CuAu4Zn4 (I4/mmm) / DFT (r2SCAN) / interband ε_2 averaged over 800–2500 nm 28
triclinic Mo-Ga-Al compound MoGaAl (No. 2) / DFT (r2SCAN) / interband ε_2 averaged over 800–2500 nm 27
monoclinic Ba-Ni-Bi compound BaNi2Bi2 (No. 12) / DFT (r2SCAN) / interband ε_2 averaged over 800–2500 nm 24
tetragonal iron nickel platinum nitride (FeNi2PtN) (No. 123) / DFT (r2SCAN) / interband ε_2 averaged over 800–2500 nm 37
orthorhombic Y-Ti-Bi compound YTi3Bi4 (No. 69) / DFT (r2SCAN) / interband ε_2 averaged over 800–2500 nm 32
MnNiIrGa (I-4m2) / DFT (r2SCAN) / interband ε_2 averaged over 800–2500 nm 36
SrRu4Sn6 (I-42m) / DFT (r2SCAN) / interband ε_2 averaged over 800–2500 nm 17
rhombohedral zirconium indium nitride (Zr3InN) (No. 167) / DFT (r2SCAN) / interband ε_2 averaged over 800–2500 nm 35
orthorhombic hafnium nickel germanide (Hf3Ni4Ge4) (No. 71) / DFT (r2SCAN) / interband ε_2 averaged over 800–2500 nm 31
Sc4Ru2CuGa (R-3m) / DFT (r2SCAN) / interband ε_2 averaged over 800–2500 nm 31
orthorhombic Y-Mg-Rh compound Y2MgRh2 (No. 71) / DFT (r2SCAN) / interband ε_2 averaged over 800–2500 nm 29
hexagonal Zr3C2P (No. 194) / DFT (r2SCAN) / interband ε_2 averaged over 800–2500 nm 10
hexagonal yttrium indium carbide (Y2InC) (No. 194) / DFT (r2SCAN) / interband ε_2 averaged over 800–2500 nm 19
tetragonal lanthanum yttrium magnesium oxide (La2YMgO) (No. 123) / r2SCAN+rVV10 / interband ε_2 averaged over 800–2500 nm 24
hexagonal Sc-Ni-In compound ScNi2In (No. 194) / DFT (r2SCAN) / interband ε_2 averaged over 800–2500 nm 18
orthorhombic holmium nickel germanide (HoNiGe) (No. 62) / DFT (r2SCAN) / interband ε_2 averaged over 800–2500 nm 18